Computed values

DFT-LDA gives a parallel bilayer of MoSe2 sliding from AbA BcB to AbA CaC stacking (under a vertical pressure of 1 GPa, sites lettered from the bottom, anions in capitals) (remark: the same calculation in r2SCAN+rVV10 missed its lab check) a Frenkel–Kontorova soliton width for a shear wall of 2.94 nm.